Simulation summary

Task: estimate the r2SCAN result for Cs<sub>2</sub>ThPbSeS<sub>3</sub> (Pm).
Answer: mean distance from the Cs site to its 6 nearest neighbours 3.566 Å

Q: What does r2SCAN give for FrCs<sub>2</sub>I<sub>2</sub>Br (Cm)?
A: The mean distance from the Cs site to its 6 nearest neighbours is 3.816 Å.

Q: What does r2SCAN give for Cs5H3F2 (C2/m)?
A: The mean distance from the Cs site to its 6 nearest neighbours is 3.102 Å.

Q: What does r2SCAN give for CsHgBiBr<sub>3</sub>Cl<sub>3</sub> (P1) (at the lattice parameters of RbHgBiBr<sub>3</sub>Cl<sub>3</sub>)?
A: The mean distance from the Cs site to its 6 nearest neighbours is 3.555 Å.